{"compound": "V3GeN", "space_group": "Cmcm, No. 63", "system": "r²SCAN geometry, a < c < b setting", "method": "r²SCAN with spin–orbit coupling", "remark": "a lower, magnetic state may exist", "ballistic conductance per area (across the (001) plane) [×10¹⁵ S/m²]": 0.622, "ballistic conductance per area (across the (100) plane) [×10¹⁵ S/m²]": 0.597, "ballistic conductance per area (across the (010) plane) [×10¹⁵ S/m²]": 0.544, "ballistic conductance per area (across the (110) plane) [×10¹⁵ S/m²]": 0.598, "ballistic conductance per area (across the (101) plane) [×10¹⁵ S/m²]": 0.636, "ballistic conductance per area (across the (011) plane) [×10¹⁵ S/m²]": 0.645}
{"compound": "gaseous Al(SH)", "system": "name: (sulfanyl)aluminium", "method": "ωB97M-V//ωB97X-D3(BJ)", "Al 3s share of the orbital emptied by vertical ionization [%]": 46, "S 3p share of the orbital emptied by vertical ionization [%]": 34, "Al 3p share of the orbital emptied by vertical ionization [%]": 15, "share of the orbital emptied by vertical ionization that lies outside the free atoms' occupied shells [%]": 4, "root-mean-square radius of the orbital emptied by vertical ionization [Å]": 2.0}
{"compound": "the gas-phase ion-pair formation e⁻ + AlH(NEtMe) → AlH⁻ + NEtMe⁺ (rearranged) + e⁻", "method": "ωB97M-V//ωB97X-D3(BJ)", "remark": "not checked against measurements", "thermochemical threshold energy at 0 K [eV]": 7.40}
{"compound": "gaseous ZnEt2(PMe3)⁻", "system": "doublet, in loosely held pieces, anion of: diethyl(trimethylphosphine)zinc", "method": "ωB97X-D3(BJ)", "remark": "the ion is at best metastable", "zero-point energy [eV]": 6.570}
{"compound": "HNMe2 adsorbed on bare α-MoO3(010)", "system": "0.77 intact molecules per nm²", "method": "r²SCAN+rVV10", "remark": "the gap nearly closes, so it's sensitive to the cell and method", "adsorption energy (negative if bound) [eV]": -0.45}
{"compound": "bcc Mo(100) with one adsorbed Mo atom per cell", "system": "A = 159 Å² per surface cell", "method": "r²SCAN + Boltzmann transport", "remark": "this method missed its lab check; the bare face reconstructs in this cell", "diffuseness 1 - p of electron scattering (share of drift momentum lost, 0 if specular)": 0.728, "added resistivity times thickness per surface of a thick film [μΩ cm nm]": 9.31, "diffuse-scattering cross-section per defect [Å²]": 14.9, "rise in resistivity times thickness over the clean surface's, scaled to one defect per nm² [μΩ cm nm]": 1.91}
{"compound": "A15 Mo3Ga", "space_group": "Pm-3n", "system": "r2SCAN structure", "method": "PBEsol + Boltzmann transport with a constant relaxation time", "remark": "the same calculation in r2SCAN missed its lab check on Hall coefficients for a constant mean free path", "ordinary weak-field Hall coefficient at 295 K (negative if electron-like) [×10⁻¹⁰ m³/C]": -0.352}
{"compound": "BCl2/α-cristobalite SiO2(101), single-silanol density 4.9 nm⁻²", "system": "coverage 0.61 per nm², reacted: split into BOHCl (with OH from the surface, unbound) and Cl (on Si), 1 B-Cl bond opened", "method": "RPBE-D3//r²SCAN+rVV10", "remark": "the same calculation in r2SCAN+rVV10 missed its lab check; other products may be lower", "reactive adsorption energy from the gas (negative if exothermic) [eV]": -0.77}
{"compound": "the Σ13 (510)[001] symmetric tilt grain boundary in C11b MoSi2", "method": "r²SCAN", "remark": "not checked against measurements", "work of separation [J/m²]": 3.92}
{"compound": "surface-hydroxylated m-HfO2(-111) (2.3 OH_t and 2.3 OH_br per nm²)", "system": "C atom (in C2F3O2; bonded to 2 O and C) of the adsorbed product of the step OH* + CF3COOH → O2CCF3* + H2O, 0.76 nm⁻² coverage", "method": "HSE06 ΔSCF on r²SCAN+rVV10 geometries", "remark": "its lab check passed, but had no case like this; the product may have lower forms; less sure, as electrons probably drifted into a level that the hole pulls down", "core-level C 1s binding energy (from the vacuum level of the adsorbate-free surface, calibrated to one measured line) [eV]": 294.62}
{"compound": "gas-phase reaction e + CH3Br → CH3 + Br⁺ + 2e", "method": "PBE0-D3(BJ)//ωB97X-D3(BJ)", "thermochemical threshold energy at 0 K [eV]": 14.69}
{"compound": "aqueous [Au(C6H5N3)(H2O)]⁺", "system": "linear, singlet, ligand bound by 1 ring N, protonated at ring N; ligand, in any protonation state: benzotriazole", "method": "B3LYP-D4/C-PCM with no outer waters", "O-H bond length of the most positive H [Å]": 0.975, "zero-point energy [kJ/mol]": 352.1, "coordination number of Au": 2}